DFT results

| Formula | Symmetry | Method | Remark | Result |
|---|---|---|---|---|
| RuTi2 | P-3m1, no. 164 | rVV10 | - | electronic density of states near the Fermi level (within about 0.2 eV) 1.038 states/eV per atom; near-EF spin polarization -1.49 %; maximum site-projected spin moment 0.748 Bohr magnetons |
| PbZn2SeTe2 | P3m1 | PBEsol | - | average volume per atom 30.4 Å³ per atom |
| CoCu5 | P2/m, no. 10 | PBEsol | - | bulk modulus K 178 GPa |
| O9Ta3Y | Pnma, no. 62 | r2SCAN | without LO-TO splitting | highest Γ-point phonon frequency 910 cm-1 |